crystal	case	method	remark	relaxation volume (charge 0) [Å³]	slope of the formation energy with tensile biaxial strain in the (001) plane (charge 0) [meV/%]	slope of the formation energy with tensile strain under uniaxial stress along [100] (charge 0, minimum over orientations) [meV/%]	slope of the formation energy with tensile strain under uniaxial stress along [100] (charge 0, maximum over orientations) [meV/%]
4H-SiC	S_C–F_i, ground-state configuration in each charge state	DFT (r2SCAN)	not checked against measurements	18.0	-456	-184	-180